Calculated properties

1. bilayer of a-Al2O3 on top of a-InGaZn4O7, O atom (bonded to 1 H at 0.97 Å, 3 Zn at 2.07 to 2.27 Å and 1 In at 2.39 Å; bonded to the added H; 7.0 Å into the amorphous InGaZn4O7 from the interface) at N on O's site with added H (charge +5; spin moment 1 μB; 6.7 Å into the amorphous InGaZn4O7 from the interface) in a stack: r2SCAN ΔSCF on HSE06 geometries (remark: atoms' shifts narrowly missed their lab check; one small model of the interface; the mean of any spin-split line; includes a wider rearrangement of the stack; an unsure alignment; atoms move off their sites) O 1s binding energy shift relative to the average inside the defect-free amorphous InGaZn4O7 2.11 eV
2. fluorine-terminated m-HfO2(-111) with a F surface density of 18.3 nm⁻², reaction HfCl3* + F* → Hf vacancy + HfFCl3(g) at a top Hf atom (originally bonded to 6 F; already out on the surface, 6.3 Å from its lattice site), in a rebuilt form of the surface, 1.31 nm² cell: rev-vdW-DF2//r2SCAN+rVV10 (remark: not checked against measurements; the surface has many rebuilt forms, and lower ones may exist; the surface is metastable, as it has a lower form) energy change on desorption of the etch product 1.87 eV
3. fluorinated monoclinic HfO2(-111), with 18.3 F per nm², recoil ejection of HfF from the surface, kick along the outward normal to the group HfF as a whole, which has 3 Hf-O and 4 Hf-F bonds to the surface and whose Hf lies 1.78 Å below the highest atom, 1.31 nm² cell at 0 K: RPBE on r2SCAN geometries (remark: not checked against measurements) unrelaxed removal energy of neutral HfF (all atoms fixed) 17.59 eV
4. C14 YOs2 (space group P63/mmc): PBEsol + Boltzmann transport (remark: the same calculation in r2SCAN missed its lab check; the phonons aren't converged; the lattice has imaginary phonons at 295 K in one or more functionals; the mean free path is too short for Boltzmann transport to be reliable) a-axis phonon-limited resistivity at 295 K 86.4 uOhm cm, phonon-limited electrical resistivity along c at 295 K 47.8 uOhm cm, orientationally averaged phonon-limited resistivity at 295 K 68.1 uOhm cm
5. SiO2 (amorphous, surface OH: 4.1 nm⁻²), band of the Hf-O stretch of OH bonded to Hf (mixed with the motion of the slab's own bonds; the lower in wavenumber of 2 such; one mode per cell) at the reacting site after the step O-H* + O-Hf(OH)3* → (O)2Hf(OH)2* + H2O (earlier: HfCl4 binds at O-H and loses Cl as HCl, then H2O replaces the grafted group's Cl with OH, releasing HCl (three times)), 1.5 nm² cell: DFT-PBEsol (remark: not checked against measurements; one small patch, and a learned potential made the glass; the product may have lower forms; less sure, as it couples to atoms that were held; rough, from few k-points) infrared intensity per cell, sum of the two in-plane polarizations 77 km/mol
6. single interstitial Sn atom in a-Ru72B28, relaxed from the largest voids, mean over sites: PBEsol on r2SCAN geometries (remark: the same calculation in r2SCAN missed its lab check; a learned potential made the glass; other atoms move most in some hops; single hops understate the barrier to diffusion) minimum single-hop barrier 2.42 eV
7. supported Ni_2 cluster on bare InP(110), lowest form found, including any reaction with the surface: DFT-PBEsol (remark: the same calculation in r2SCAN+rVV10 missed its lab check; an atom lies within the surface; includes the cost of raising sunken adatoms to the surface; it reacts with the surface, and a lower structure may well be missing) binding energy per atom relative to isolated adatoms (positive = bound) 0.48 eV
8. alpha-germanium, substitutional palladium, in its lowest form at each charge: hybrid DFT (HSE06) defect relaxation volume in charge state +1 at EF = E_VBM -0.5 Å^3, V_rel (q = +1, EF = CBM) 7.6 Å^3, minimum dE_f/dε over defect orientations for biaxial tensile strain in the (001) plane, q = +1, EF at the VBM -33 meV/%, largest (most positive) strain derivative of the formation energy among defect orientations, (001) biaxial tension, charge state +1, Fermi level at the valence band maximum 28 meV/%, strain sensitivity of the defect formation energy under [110] uniaxial tensile stress, signed minimum over orientations (q = +1, Fermi level at VBM) -60 meV/%, max. dE_f/dε over orientations (uniaxial stress ∥ [110], tensile ε > 0, q = +1, EF = E_VBM) 28 meV/%
9. hawleyite (cadmium monosulfide), bismuth on the sulfur site: DD-RSH-CAM shortest Bi–Cd bond length, q = 0 2.76 angstrom, displacement of Bi from the lattice site in charge state 0 0.03 angstrom
10. intermediate in the aqueous oxidation of the Si-Si bond of Si(OH)F-Si on an edge of a ten-atom cage cut from silicon and capped with H, as on a (100) face (a cluster model of silicon) by H2O2 with NH3, 3 further explicit waters, etchant at 1 mol/L, its parts already together, multistep oxidation; at this point: adduct: B3LYP-D4/C-PCM length of the Si–Si bond to the leaving group 2.375 angstrom
11. SiH2Cl2* dissociation into SiHCl2* and H* on the Si-terminated (112) surface of tetragonal WSi2 with 18.5 preadsorbed W atoms per nm², 1.24 nm² cell: harmonic transition-state theory on optB88-vdW//rev-vdW-DF2 (remark: the same calculation in rev-vdW-DF2 missed its lab check on clean surfaces' barriers; the surface itself rearranges; an adsorbed state may be short-lived; it may split as it lands; the layer is metastable; only an estimate, as no saddle converged; may be too fast, as any rise to the separated fragments isn't counted; a reactant or product has no intact minimum; further bonds break past the saddle) log10 of the rate constant of the forward reaction in s⁻¹ at 200 °C 12.4, log10 of the rate constant of the forward reaction in s⁻¹ at 300 °C 12.6, log10 of the rate constant of the forward reaction in s⁻¹ at 400 °C 12.7
12. clean AlN(10-10), reaction NH2N(CH3)2(g) → NH2* + N(CH3)2* (dissociative adsorption; NH2 goes to the N atom and N(CH3)2 to the Al atom) at two top atoms that face each other across a trough (bare Al and bare N), 1.23 nm² cell: transition-state theory on HSE06-D3(BJ)//r2SCAN+rVV10 (remark: r2SCAN+rVV10 missed its lab check on barriers) log10(r/s⁻¹) per free site from the gas at 1 Torr and 1100 °C 1.1, log10(r/s⁻¹) per free site from the gas at 1 Torr and 1350 °C 1.3, log10(r/s⁻¹) per free site from the gas at 1 Torr and 1600 °C 1.5, base-10 logarithm of the forward reaction rate constant (s⁻¹) from the adsorbed complex at 1100 °C 4.4, base-10 logarithm of the forward reaction rate constant (s⁻¹) from the adsorbed complex at 1350 °C 6.1, base-10 logarithm of the forward reaction rate constant (s⁻¹) from the adsorbed complex at 1600 °C 7.3
13. alpha-aluminum(III) oxide, pair made of lanthanum on the aluminum site and lanthanum on the aluminum site, in its lowest form at each charge: DD-r2SCAN (remark: not checked against measurements) defect relaxation volume in charge state -1 at EF = E_VBM 38.5 Å^3, V_rel (q = -1, EF = CBM) 30.5 Å^3
14. Cu(hfac)(cod)* → Cu(cyclo[CH2CH2CHCHCH2CHCHCH])(hfac)* + H* step on the aluminum-terminated θ-CuAl2(001) surface precovered with 1.6 CH3CH(CH2)CH3 per nm², 1.83 nm² cell, cod: 1,5-cyclooctadiene, hfac: hexafluoroacetylacetonate: rev-vdW-DF2 (remark: this method missed its lab check on clean surfaces' barriers; the surface itself rearranges; an adsorbed state may be short-lived; it may split as it lands; the layer has a lower arrangement that the search missed) reaction barrier measured from the adsorbed reactant 1.46 eV
15. single Co adatom on the Cu_0.75Cr_0.25 top layer of Cu(111): transition-state theory on r2SCAN+rVV10 with PBEsol's prefactor (remark: not checked against measurements; functionals disagree on its spin; the added element's arrangement is assumed; the prefactor is assumed, and may be tenfold off) adatom-surface atom exchange rate per path at 25 °C 0.014 s⁻¹, adatom-surface atom exchange rate per path at 100 °C 9.1 s⁻¹, adatom-surface atom exchange rate per path at 250 °C 14000 s⁻¹, adatom-surface atom exchange rate per path at 400 °C 830000 s⁻¹
16. Ir (iridium) (space group Fm-3m), (111) cleavage through a layer of substitutional Zr on Ir sites, 3.91 Zr per nm² or 1 per 4 primitive cells of the plane, neutral cell, cut between atomic planes 2.22 Å apart, with Zr on the relaxed surface after cleaving: DFT (r2SCAN) Bader charge on Zr 1.78 e, closest Zr-Ir contact 2.739 angstrom, height of zirconium relative to the outermost substrate atom 0.34 angstrom
17. (CH3)3CNH2 on Ru(0001) with 1.3 dmpd nm⁻² preadsorbed, 1.59 nm² cell, dmpd: 2,4-dimethylpentadienyl: r2SCAN+rVV10//rev-vdW-DF2 (remark: the same calculation in rev-vdW-DF2 missed its lab check on clean surfaces; the clean surface's cell may differ in width) E_ads − E_ads(clean surface), positive if weaker 0.26 eV
18. amorphous In-Ga-Zn oxide (In:Ga:Zn = 4:1:1), O atom (neighbours In at 2.05 Å (which has 5 O), In at 2.10 Å (6 O), In at 2.11 Å (5 O); 2.69 Å from the defect) at interstitial H (charge -1; as H on metal; nearest metals In at 1.8 Å, In at 2.1 Å, Zn at 3.0 Å, In at 3.1 Å and In at 3.4 Å): DFT (r2SCAN) (remark: such values missed their lab check; a learned potential made the glass; usually not the lowest form at this charge) oxygen-17 quadrupolar coupling C_Q 5.15 MHz, EFG asymmetry parameter η 0.71
19. zinc-blende cadmium(II) telluride (space group F-43m), cadmium antisite on the tellurium site, charge 0: DFT (r2SCAN) Cd Bader charge (mean of 2 atoms, 4.7 Å from defect centre) 0.58 e, Te Bader charge (mean of 2 atoms, 4.7 Å from defect centre) -0.60 e, Cd Bader charge (mean of 2 atoms, 4.9 Å from defect centre) 0.59 e, net atomic charge from Bader analysis for one Te atom 5.5 Å from the center of the defect -0.61 e, net atomic charge from Bader analysis for one Cd atom 5.5 Å from the center of the defect 0.60 e
20. GaSb (gallium(III) antimonide) (space group F-43m), in biaxial tension in (110), equal strains in the plane, free along its normal: DFT (r2SCAN) ε⊥ at biaxial strain ε∥ = 12% -3.8 %, ε⊥ at biaxial strain ε∥ = 14% -4.3 %, ε⊥ at biaxial strain ε∥ = 16% -5.0 %, ε⊥ at biaxial strain ε∥ = 18% -5.8 %
21. thermal ALD of molybdenum films on Mo(111) from MoF6, with SiH4 as the second reactant, doses: 10 Pa for 2 s then 100 Pa for 10 s, with 5 s purges: a mean-field microkinetic model on r2SCAN+rVV10//rev-vdW-DF2 (worse than guessing on published processes) (remark: this model missed its lab check; some by-products' volatility is assumed; saturation is unsure, as dense layers rebuild the surface; etching; that may be false, as this functional puts deposition too far uphill) net areal density of Mo atoms added per cycle at 200 °C -3.8 atoms/nm², net areal density of Mo atoms added per cycle at 300 °C -3.0 atoms/nm², net areal density of Mo atoms added per cycle at 400 °C -2.1 atoms/nm²
22. dissociation of adsorbed CH3CHCH2N(CH3)CH3 into CH3N(CH3)CH2CHCH2* and H* on Al-terminated Ni2Al3(10-11): harmonic transition-state theory on rev-vdW-DF2 (remark: this method missed its lab check on barriers; the barrier may be too low, as DFT didn't follow the whole path) log10 of the rate constant of the forward reaction in s⁻¹ at 200 °C -1.8, log10 of the rate constant of the forward reaction in s⁻¹ at 300 °C 0.8, log10 of the rate constant of the forward reaction in s⁻¹ at 400 °C 2.6, log10 of the reverse reaction rate per site in s⁻¹ at unit coverages and 300 °C -1.4
23. the gas-phase ligand exchange Mo(CH2CHCH2)4 + AlCl3 → Mo(CH2CHCH2)3Cl + Al(CH2CHCH2)Cl2: ωB97X-D3(BJ) new Mo–Cl bond length in the first product 2.39 angstrom, Mayer bond order (MBO) of the newly formed Mo–Cl bond in the first product 0.99, Hirshfeld charge q(Mo) in the first product 0.54 e, Al-C distance (new bond, second product) 1.94 angstrom, Al–C Mayer bond order in the second product (new bond) 1.52, partial atomic charge of aluminum in the second product (Hirshfeld method) 0.48 e
24. single interstitial Bi atom in a-ZrB2, relaxed from the largest voids, mean over sites: DFT (r2SCAN) (remark: a learned potential made the glass) q_Bader(Bi) at the lowest-barrier saddle point -0.50 e, QTAIM atomic volume of Bi at the saddle point of the hop with the smallest migration barrier 25.7 Å^3, magnetic moment of Bi at the easiest hop's saddle 0 μB, minimum Bi–neighbour separation at the saddle point of the most facile hop 2.33 angstrom
25. amorphous carbon-doped silicon oxide (SiCOH) with a methyl/Si molar ratio of unity (represented by Si22C22O33H66), one Cl2 molecule, at one cell's bottleneck, centred 1.19 Å from the nearest atom of the undisturbed glass, closest contact Cl to H 2.64 Å: r2SCAN+rVV10 (remark: not checked against measurements; the glass is a bond-switching model; for the intact gas, which may also react with the glass; what the saddle joins is unconfirmed; the barrier is only a lower bound for its path; one of the path's saddles is unconfirmed, so the barrier may be too low; a lower path may be missing) activation energy of permeability (peak of the lowest-barrier path across the glass, gas-phase reference) 0.31 eV, Ea for diffusion (highest transition state on the easiest route through the glass vs. the most stable site) 0.74 eV, change in the permeation barrier due to zero-point motion 0.02 eV
26. 4H-SiC (space group P63mc), Cl on C's site next to interstitial F, on the hexagonal site of C, net spin 0 μB at charge 0 and 1 μB at charge -1, in a metastable form at charge 0: DFT (r2SCAN) (remark: this method missed its lab check) acceptor ionization energy (0/-1) 2.45 eV, (0/-1) acceptor level below the conduction band 0.16 eV
27. a-In–Ga–Zn–O with cation ratio In:Ga:Zn = 2:3:1, O atom (bonded to 1 In and 2 Ga; 3.40 Å from the defect) at an O vacancy (charge +2; the missing O was bonded to 2 Ga and 1 Zn; nearest metals Ga at 2.0 Å, Zn at 2.1 Å, Zn at 2.7 Å, Ga at 3.2 Å and Ga at 3.2 Å): LAK on r2SCAN geometries (remark: such values missed their lab check; a learned potential made the glass; includes a lasting rearrangement of the glass; the sign means little, as η is near 1) oxygen-17 quadrupolar coupling C_Q -5.21 MHz
28. CuCl2 (001) surface, reaction Cu* + 2 Cl* + 2 CH3SH(g) → Cu vacancy + Cu(SCH3)2(g) + 2 HCl(g) at a top Cu atom (originally bonded to 4 Cl), 1.67 nm² cell: HSE06-D3(BJ)//r2SCAN+rVV10 (remark: r2SCAN+rVV10 missed its lab check on which materials etch; a lower magnetic state may exist; its electronic state is in doubt) overall energy of reaction per atom etched 3.83 eV
29. single chromium adatom on the silicon (100)-(2×1) surface with one hydrogen atom bonded to every dimer atom: transition-state theory on HSE06//r2SCAN+rVV10 with r2SCAN+rVV10's prefactor (remark: the same calculation in r2SCAN+rVV10 missed its lab check on barriers; the adatom is metastable, as it's lower once it enters or rearranges the surface; it lies within the top layers, so is no ordinary adatom; may depend on the cell and k-mesh) surface-diffusion hop rate per path, lowest-barrier direction, 25 °C 6.6e+09 s⁻¹, surface-diffusion hop rate per path, lowest-barrier direction, 100 °C 2.4e+10 s⁻¹, surface-diffusion hop rate per path, lowest-barrier direction, 250 °C 1.1e+11 s⁻¹
30. intermediate in the aqueous cleavage of the Si-O bond of SiH(CH3)2-OSiH3 (a cluster model of a silylated oxide or low-k film) by F⁻, 3 further explicit waters, etchant at 1 mol/L, associative path; at this point: adduct: B3LYP-D4/C-PCM distance between the central Si and the leaving O 1.849 angstrom, length of the new Si-F bond 1.886 angstrom, angle θ between the newly formed bond and the bond to the leaving group (LG) 171 °
31. B3 aluminium arsenide, pair made of silicon on the aluminum site and carbon on the arsenic site, charge 0, C3v symmetry, atom: the defect's C, with 1 Si and 3 Al as neighbours: DFT (r2SCAN) (remark: further local modes may be missing) highest local vibrational mode (LVM) frequency with only this atom allowed to move 595 cm^-1, ν̃_E (intermediate-stiffness axis, all other atoms fixed) 520 cm^-1, ν̃_E (softest axis, all other atoms fixed) 520 cm^-1
32. heavily Mo-doped α-Ga2O3 (R-3c), [Mo] = 6.5×10²⁰ cm⁻³ (1.56% of Ga sites), periodic array of neutral dopants, at the undoped r2SCAN lattice, no spin-orbit coupling: LAK on r2SCAN geometries (remark: not checked against measurements) centroid of the majority-spin Mo d resonance in the conduction band, measured from the valence band maximum 7.01 eV, bottom of the majority-spin Mo d level in the conduction band, above the valence band edge 6.87 eV, E_top(majority-spin Mo d, CB) − E_VBM 7.16 eV, electron filling of the spin-majority Mo d-derived level in the conduction band 0.0 %, molybdenum share of the majority-spin Mo d band in the conduction band 35 %